Calculated properties

crystal  system  method  remark  quadrupole interaction constant C_Q of the ⁷¹Ga nucleus [MHz]  asymmetry parameter of the nuclear quadrupole interaction
low-density non-crystalline InGaZnO₄ (mass density 5.53 g/cm³)  Ga atom (bonded to 4 O; 3.27 Å from the defect) at an O vacancy holding one H (charge -1; as H on metal; the missing O was bonded to 3 In and 1 Ga; nearest metals Ga at 1.9 Å, In at 2.6 Å, In at 2.7 Å, In at 3.1 Å and Ga at 3.2 Å)  r²SCAN  such values missed their lab check; a learned potential made the glass; metals trap two of the electrons, and in HSE06 such forms are almost never as stable as charge +1; includes a lasting rearrangement of the glass  -14.0  0.88